Calculated properties

optB88-vdW run on YIrC2 (space group Amm2), (110) surface, 8.5 Å film finished: ionization energy = 3.92 eV
HSE06@PBE run on α-SnS (space group Pnma), (010) surface, 8.1 Å film finished: ionization energy = 5.50 eV; vs experiment: SnS (Pnma): ionisation energy = 4.71 eV (single crystal, 300 K, XPS)
r2SCAN+D3(BJ) run on alpha-SnO (space group P4/nmm), sheet, 3 layers finished: ionization energy = 4.43 eV; vs experiment: SnO (P4/nmm): ionisation energy = 4.65 eV (film, p-type, measured in air, photoelectron spectroscopy in air)
SCAN run on antifluorite Mg2Ge (space group Fm-3m, No. 225), (1 1 1) surface plane, 14.7 Å thick layer finished: ionization energy = 3.33 eV
TPSS run on Si3H, sheet finished: ionization energy = 4.69 eV
HSE06@PBE run on MgZnSe2 (space group P3m1, No. 156), (11-20) surface plane, 4.1 Å thick layer finished: ionization energy = 6.92 eV
revPBE run on NaBiSSe (space group R3m, No. 160), (11-20) surface plane, 8.3 Å thick layer finished: ionization energy = 4.81 eV
SCAN run on CuPt-ordered In2PAs, (11-20) surface plane, 8.5 Å thick layer finished: ionization energy = 5.26 eV
DFT (PBE) run on Li2GeO3 (space group Cmc21, No. 36), (1 0 0) surface plane, 4.8 Å thick layer finished: ionization energy = 6.07 eV
PBEsol+D3(BJ) run on Sb2SeTe2 (space group R3m, No. 160), sheet, 3-layer stack (remark: doubtful) finished: ionization energy = 4.19 eV
DFT-LDA run on Zn2SSe (space group Pmc21, No. 26), (0 1 0) surface plane, 13.7 Å thick layer finished: ionization energy = 5.97 eV
r2SCAN+rVV10 run on AlGaTe2, sheet finished: ionization energy = 5.18 eV
DFT-LDA run on ScIn3Te4, (100) film, approximately 8 Å thick finished: ionization energy = 5.25 eV
DFT (PBEsol) run on Sn2GeSi (space group R3m, No. 160), (11-20) surface plane, hydrogen-terminated film, 8.6 Å thick finished: ionization energy = 4.50 eV
PBE+D3(BJ) run on PbTiCl6 (space group R3, No. 146), sheet, 1-layer-thick film (remark: doubtful) finished: ionization energy = 7.54 eV
DFT (PBEsol) run on Ga2Se3 (space group P6122, No. 178), (0001) surface plane, 16.0 Å thick layer finished: ionization energy = 5.82 eV